Calculated properties

| Compound | Case | Theory | Length of the new Si-H bond in the product [Å] |
|---|---|---|---|
| Si(111) covered by 1 ML H (one per top Si atom) | etch step (*Si)GeCl3 + HF(g) → *SiH + GeCl3F(g) (HF breaking the last Ge-Si back bond), 1.15 nm² surface cell | r²SCAN+rVV10 | 1.50 |